First-principles data

amorphous InGaZnO4 (a-InGaZnO4), O atom (bonded to 2 Ga and 1 Zn; 2.89 Å from the defect) at an O vacancy holding two H (charge 0; as two H on metals; the missing O was bonded to 1 Ga and 2 Zn; nearest metals Zn at 1.5 Å, Zn at 2.7 Å, Zn at 2.8 Å, Zn at 3.5 Å and Ga at 3.5 Å) by LAK on r2SCAN geometries (remark: such values missed their lab check; a learned potential made the glass; the structure isn't a minimum in HSE06; includes a lasting rearrangement of the glass) => quadrupole coupling C_Q of ¹⁷O 4.71 MHz